[PBEsol] Si: the Si(001) surface with 6 F added, structure ca0619: E − E_initial = -0.25 eV